r2SCAN+SOC gives Cl4 F2 Rb2 Si1 (#12) a calculated band gap Eg of 5.08 eV.